ordered Ge₀.₂₅Si₀.₇₅O₂ (P-4), point defect N_O (next to 2 Si), substitution level 1/16; PBEsol; net spin moment of the cell: 1 μB; largest spin moment on one atom: 0.519 μB
Ag2ZnO4 (I41/amd), neutral Cu interstitial, 28-atom cell; r2SCAN+rVV10; net spin moment of the cell: 0.999 μB; largest spin moment on one atom: 0.418 μB
InAlO3 (R3c), neutral In vacancy, 40-atom cell; PBE; net spin moment of the cell: 3 μB; largest spin moment on one atom: 0.394 μB
CsInO₂ (P6₃/mmc), point defect V_In[0], 32-site supercell; PW91; net spin moment of the cell: 3 μB; largest spin moment on one atom: 0.493 μB
kesterite-type Cu₂GeSe₄Zn, point defect Mn_Cu (site 1 of 2), doped with 10% manganese; PBE (remark: doubtful: the moment doesn't fit the electron count, so bands are partly filled on this k-mesh); net spin moment of the cell: 4.266 μB; largest spin moment on one atom: 4.309 μB
C₆GeSi₅ (P3m1), point defect P_C (site 6 of 6), substitution level 1/24; PBE (remark: doubtful); net spin moment of the cell: 0.166 μB; largest spin moment on one atom: 0.005 μB
HgNa₄P₂ (R-3m), point defect Ge_P, substitution level 1/8; PBEsol (remark: doubtful: the moment doesn't fit the electron count, so bands are partly filled on this k-mesh); net spin moment of the cell: 0.778 μB; largest spin moment on one atom: 0.129 μB
Cs2HgS2 (P21/c), Al substituting for Hg, 1 in 6; LDA (remark: doubtful); net spin moment of the cell: 0.000 μB; largest spin moment on one atom: 0.000 μB
Al₃O₆Sc (R3), point defect N_O (site 1 of 2), substitution level 1/24; r2SCAN+rVV10; net spin moment of the cell: 1 μB; largest spin moment on one atom: 0.597 μB
ordered Si₀.₅Ge₂.₅N₄ (Pm), point defect V_N[0] (site 1 of 8), 28-site supercell; r²SCAN (remark: doubtful); net spin moment of the cell: 1 μB
ordered Sn₁.₅Si₁.₅N₄ (Pm), point defect Al_Si (site 2 of 3), substitution level 1/6; AM05 (remark: doubtful: the moment doesn't fit the electron count, so bands are partly filled on this k-mesh); net spin moment of the cell: 0.773 μB; largest spin moment on one atom: 0.102 μB
spinel CdCr₂O₄ (Fd-3m), point defect Al_Cd, substitution level 1/4; PBEsol (remark: doubtful: the moment doesn't fit the electron count, so bands are partly filled on this k-mesh); net spin moment of the cell: 23.81 μB; largest spin moment on one atom: 2.823 μB